Calculated properties

Calculations on Ga4In3P2As5 (R3m) with DFT-PBEsol yield an enthalpy of formation of -0.25 eV/atom.
With PBE+U, we obtain for Li2TlVO4 (P2/c) an enthalpy of formation of -1.95 eV/atom.
Calculations on Ga2Al2La (P-3m1) with PBE+D3(BJ) yield an enthalpy of formation of -0.32 eV/atom.
Calculations on Cd3S2Se (P-3m1) with PBE+D3(BJ) yield an enthalpy of formation of -0.57 eV/atom.
With DFT-PBEsol, we obtain for SnPtCuPd (F-43m) (remark: doubtful: it includes the strain energy of another functional's geometry) an enthalpy of formation of -0.37 eV/atom.
Calculations on InScO3 (C2/m) with DFT-PBE (remark: doubtful: it includes the strain energy of another functional's geometry) yield an enthalpy of formation of -2.45 eV/atom.
With DFT-PBE, we obtain for TiHfCo4Si4 (Cmmm) an enthalpy of formation of -0.69 eV/atom.
Calculations on Al4PAsSb2 (Cm) with PET-OMAD-S (machine-learned potential) yield an enthalpy of formation of -0.28 eV/atom.
Calculations on NiCoMoSi6 (P3m1) with DFT-PBEsol yield an enthalpy of formation of -0.36 eV/atom.
Calculations on SrNi2In3 (P6/mmm) with DFT-PBE yield an enthalpy of formation of -0.23 eV/atom.
With DFT-PBEsol, we obtain for BiSnBaNaO6 (F-43m) an enthalpy of formation of -1.62 eV/atom.
With DFT-PBE, we obtain for Ni2RuGe (Fm-3m) an enthalpy of formation of 0.09 eV/atom.
Calculations on Ga3VNd (P6_3/mmc) with DFT-PBE yield an enthalpy of formation of -0.41 eV/atom.
Calculations on MoTiC2 (R-3m) with DFT-PBE (remark: doubtful: it includes the strain energy of another functional's geometry) yield an enthalpy of formation of -0.49 eV/atom.
With DFT-r2SCAN, we obtain for Mg5S3Te2 (I-4m2) (remark: doubtful: it includes the strain energy of another functional's geometry) an enthalpy of formation of -1.37 eV/atom.
Calculations on AlBN2 (P3m1) with DFT-PBEsol yield an enthalpy of formation of -1.01 eV/atom.